Computed values

When A7 Sb ((0001) plane strained biaxially by +1%) is calculated with GGA-PBEsol, the strain normal to the (0001) plane is -1.009 %.